DFT results

aqueous cleavage of the Si-O bond of SiH3-OSiH3 (a cluster model of hydrogen silsesquioxane) by water (helped by H3PO4), 1 M etchant, +3 explicit H2O, direct reaction, no adduct formed by ωB97M-V/SMD//B3LYP-D4 (remark: this method missed its lab check) -> ΔE_elec of the reactant complex vs. separated reactants -26.2 kJ mol⁻¹, electronic energy of the transition state relative to the separated reactants (Si-O forms, Si-O breaks and 3 H transfers) 26.0 kJ/mol, electronic energy change from the isolated reactants to the product complex -16.5 kJ mol⁻¹
wet-etch reaction in which HCl in water breaks the Si-Si bond of silicon modeled as a SiH(SiH₃)₂-SiH₃ cluster, 3 extra explicit H2O, [preassociated etchant] = 1 M, direct route, no adduct by ωB97M-V/SMD//B3LYP-D4 (remark: this method missed its lab check) -> ΔE_elec of the reactant complex vs. separated reactants -29.3 kJ mol⁻¹, electronic energy of the transition state relative to the separated reactants (Si-Cl forms, Si-Si breaks and H transfer) 103.2 kJ/mol, electronic energy change from the isolated reactants to the product complex -61.4 kJ mol⁻¹